Computed values

According to r2SCAN with HSE06 band edges, Pb vacancy in NaPbB5O9 (P21/c) has a ZPL position for electron capture by a center of charge -1 of 3.09 eV, a lattice relaxation energy for electron capture by the -1 charge state of 1.55 eV, an average phonon energy ⟨ħω⟩ for electron trapping at a defect of charge -1 of 107 meV, a classical barrier height Eb for radiationless electron capture at defect charge -1 of 0.38 eV, a peak emission energy Eem for electron capture at charge -1 (if radiative) of 1.54 eV and a spectral width of the emission at room temperature (e⁻ capture, initial q = -1) of 0.97 eV.

At the r2SCAN with HSE06 band edges level, a native lithium interstitial in LiMg2RuH7 (P63/mmc) shows a ZPL energy for hole capture by the 0 charge state of 4.19 eV, a lattice relaxation energy for hole capture by the 0 charge state of 0.45 eV, a mean phonon energy of the q → q + 1 hole-capture transition with q = 0 of 107 meV, a lower bound on the Huang–Rhys factor S for hole capture in charge state 0 of 4.2, a crossing-point barrier for nonradiative multiphonon hole capture by the center in charge state 0 of 7.83 eV and an Eem (radiative h⁺ capture, initial charge 0) of 3.74 eV.